{"compound": "Be1 Co1 Ga1 Ti1", "space_group": "F-43m", "method": "r²SCAN", "nearest-neighbour bond length d(Co–Ga) [Å]": 2.48, "nearest-neighbour bond length d(Ti–Be) [Å]": 2.48, "nearest-neighbour bond length d(Ti–Co) [Å]": 2.48}
{"compound": "Co1 In1 Ni1 Zr1", "space_group": "F-43m", "method": "r²SCAN", "nearest-neighbour bond length d(Co–In) [Å]": 2.73, "nearest-neighbour bond length d(Zr–Co) [Å]": 2.73, "nearest-neighbour bond length d(Zr–Ni) [Å]": 2.73}
{"compound": "Gd1 O2 S1 Y1", "space_group": "P3m1", "method": "r²SCAN", "nearest-neighbour bond length d(Y–O) [Å]": 2.28, "nearest-neighbour bond length d(Gd–O) [Å]": 2.29, "nearest-neighbour bond length d(Y–S) [Å]": 2.88}
{"compound": "C6H6CdN8O4", "space_group": "C2/c", "method": "r2SCAN+rVV10", "nearest-neighbour bond length d(C–H) [Å]": 1.08, "nearest-neighbour bond length d(C–O) [Å]": 1.25, "d_NN(N–N) [Å]": 1.29, "nearest-neighbour bond length d(C–N) [Å]": 1.32, "nearest-neighbour bond length d(Cd–O) [Å]": 2.27}
{"compound": "Ge1 O1 Sr3", "space_group": "Imma", "method": "r2SCAN+rVV10", "nearest-neighbour bond length d(Sr–O) [Å]": 2.53, "nearest-neighbour bond length d(Sr–Ge) [Å]": 3.16}
{"compound": "Fr1 Ru1 S2", "space_group": "Immm", "method": "r2SCAN+rVV10", "nearest-neighbour bond length d(Ru–S) [Å]": 2.25, "nearest-neighbour bond length d(Fr–S) [Å]": 3.50}
{"compound": "Au1 Fe4 Pt5", "space_group": "P4/mmm", "method": "r²SCAN", "nearest-neighbour bond length d(Fe–Pt) [Å]": 2.64, "d_NN(Au–Au) [Å]": 2.75}
{"compound": "Ag1 As2 Cl3 Hg3", "space_group": "C2/c", "method": "r2SCAN+rVV10", "d_NN(As–As) [Å]": 2.37, "nearest-neighbour bond length d(Ag–Cl) [Å]": 2.48, "nearest-neighbour bond length d(Hg–As) [Å]": 2.49}
{"compound": "Cr2PaNpO8", "space_group": "C2", "method": "r2SCAN+U", "nearest-neighbour bond length d(Cr–O) [Å]": 1.97, "nearest-neighbour bond length d(Np–O) [Å]": 2.00, "nearest-neighbour bond length d(Pa–O) [Å]": 2.15}
{"compound": "Mg2Co5CuB2", "space_group": "Pbam", "method": "r²SCAN", "nearest-neighbour bond length d(Co–B) [Å]": 2.02, "nearest-neighbour bond length d(Co–Cu) [Å]": 2.48, "nearest-neighbour bond length d(Mg–B) [Å]": 2.51}
{"compound": "Na2CdGeF8", "space_group": "Cmmm", "method": "r²SCAN", "nearest-neighbour bond length d(Ge–F) [Å]": 1.79, "nearest-neighbour bond length d(Cd–F) [Å]": 2.05, "nearest-neighbour bond length d(Na–F) [Å]": 2.21}
{"compound": "Cs3 Na1 Se8 U3", "space_group": "R-3m", "method": "r2SCAN+rVV10", "nearest-neighbour bond length d(U–Se) [Å]": 2.82, "nearest-neighbour bond length d(Na–Se) [Å]": 3.02, "nearest-neighbour bond length d(Cs–Se) [Å]": 3.56}
{"compound": "C14 Laves phase KNa2", "method": "r²SCAN", "d_NN(Na–Na) [Å]": 3.72, "nearest-neighbour bond length d(K–Na) [Å]": 4.38}
{"compound": "K2 Mg1 Te6 U2", "space_group": "C2/m", "method": "r2SCAN+rVV10", "nearest-neighbour bond length d(Mg–Te) [Å]": 3.02, "nearest-neighbour bond length d(U–Te) [Å]": 3.05, "nearest-neighbour bond length d(K–Te) [Å]": 3.49}
{"compound": "Ge1 O4 W1", "space_group": "C2/c", "method": "r2SCAN+U", "nearest-neighbour bond length d(W–O) [Å]": 1.78, "nearest-neighbour bond length d(Ge–O) [Å]": 2.17}
{"compound": "Fe1 Rh2", "space_group": "P-3m1", "method": "r²SCAN", "nearest-neighbour bond length d(Fe–Rh) [Å]": 2.57}
{"compound": "Fr1 In1 O8 S2", "space_group": "C2/m", "method": "r²SCAN", "nearest-neighbour bond length d(S–O) [Å]": 1.45, "nearest-neighbour bond length d(In–O) [Å]": 2.13, "nearest-neighbour bond length d(Fr–O) [Å]": 3.25}
{"compound": "As1 Cu4 La1 P2", "space_group": "P4/nmm", "method": "r²SCAN", "d_NN(P–P) [Å]": 2.29, "nearest-neighbour bond length d(Cu–P) [Å]": 2.41, "nearest-neighbour bond length d(Cu–As) [Å]": 2.46, "nearest-neighbour bond length d(La–P) [Å]": 3.09}
{"compound": "Cu3 Ga4 Ge1 La2", "space_group": "P-4m2", "method": "r²SCAN", "nearest-neighbour bond length d(Cu–Ga) [Å]": 2.42, "nearest-neighbour bond length d(Ga–Ge) [Å]": 2.57, "nearest-neighbour bond length d(La–Ga) [Å]": 3.23}
{"compound": "H1 O4 Ra5", "space_group": "C2/m", "method": "r²SCAN", "nearest-neighbour bond length d(Ra–O) [Å]": 2.73, "nearest-neighbour bond length d(Ra–H) [Å]": 2.95}
{"compound": "Al1 Ca2 Cu2", "space_group": "C2/c", "method": "r²SCAN", "nearest-neighbour bond length d(Cu–Al) [Å]": 2.54, "nearest-neighbour bond length d(Ca–Cu) [Å]": 3.03}
{"compound": "Ir2 Ru1 Y3", "space_group": "P-3m1", "method": "r²SCAN", "nearest-neighbour bond length d(Y–Ir) [Å]": 2.93, "nearest-neighbour bond length d(Y–Ru) [Å]": 2.95}
{"compound": "Cu2 K2 Te4 Zr1", "space_group": "C222", "method": "r2SCAN+rVV10", "nearest-neighbour bond length d(Cu–Te) [Å]": 2.65, "nearest-neighbour bond length d(Zr–Te) [Å]": 2.73, "nearest-neighbour bond length d(K–Te) [Å]": 3.64}
{"compound": "Fe1 Ga2 Ni1 Pt2 Ti2", "space_group": "P-4m2", "method": "r²SCAN", "nearest-neighbour bond length d(Fe–Ga) [Å]": 2.63, "nearest-neighbour bond length d(Ni–Ga) [Å]": 2.63, "nearest-neighbour bond length d(Pt–Ga) [Å]": 2.63, "nearest-neighbour bond length d(Ti–Ni) [Å]": 2.63, "nearest-neighbour bond length d(Ti–Pt) [Å]": 2.63}